First-principles data

crystal, symmetry, system, functional, remark, surface energy per unit area [J m⁻²]
LaAg35, P-6m2, (10-10) face, r²SCAN, -, 0.85
NaNbS2, P63/mmc, "(0001) surface, another cut", r²SCAN, may be polar, 1.15
LiMnPd14S16, Cm, (110) face, r²SCAN, may be polar, 0.87
Sr4La5In5Ta2O24, P1, (010) face, r²SCAN, -, 1.12
ErPt3Ga2, P63/mmc, (10-13) surface, r²SCAN, -, 1.51
ZnSeO3, Pbca, (100) face, r²SCAN, -, 0.33
Sc5Ir4Ga, Cmmm, (131) surface, r²SCAN, -, 1.84
Sc4HfSiO4(AsO4)4, Imma, (011) face, r²SCAN, -, 0.88
Ag4HgGe2S7, Cc, (001) surface, r²SCAN, -, 0.31
NiAlCrGeO6, R3, (01-12) face, r²SCAN+U, may be polar, 1.78
AlSI, Pca21, (010) face, r²SCAN+rVV10, -, 0.10
Ag2Au7Al3O6, C2/m, (131) face, r²SCAN, -, 0.94
Ti4SiN3, P63/mmc, (10-12) face, r²SCAN, -, 1.95
Bi2Ti5O13, P-1, (20-3) face, r²SCAN+rVV10, -, 1.12
MoO3, Pmc21, (210) face, r²SCAN, -, 0.20
Cs2Sr3Ti4O11F2, I4/mmm, (001) face, r²SCAN+rVV10, -, 0.18
Y2Zr7N10, P63/mmc, (0001) face, r²SCAN, -, 0.56
Cu2NS4, C2/m, (100) face, r²SCAN+rVV10, -, 0.06
Y2Cu8InSn, P-4m2, (113) face, r²SCAN, -, 1.35
BaInGe4N7, P63mc, (10-12) face, r²SCAN, may be polar, 1.79
Te4S5, C2, (111) face, r²SCAN+rVV10, -, 0.31
Zr3O3N2, P-1, (001) surface, r²SCAN, -, 1.26
CuSe2O7, C2/c, (100) face, r²SCAN+U+rVV10, -, 0.27
ZrRe2, R-3m, (01-12) face, r²SCAN, -, 2.97
mohite (Cu2SnS3), -, (010) face, r²SCAN, -, 0.44
Zn3In3As4Te2, P-4m2, (001) face, r²SCAN+rVV10, -, 0.62
LiSbO3, Pnna, (101) face, r²SCAN+rVV10, -, 1.56
BiCuCl4, P4122, (112) face, r²SCAN, -, 0.19
ScMg3, I-43m, (110) surface, r²SCAN, -, 0.91
Mg3Se2S, P-3m1, (01-13) face, r²SCAN+rVV10, -, 0.70
Ca2Y3Ge3, P63/mcm, (10-12) face, r²SCAN, -, 0.89
AgCr2F7, P-1, (110) face, r²SCAN, -, 0.72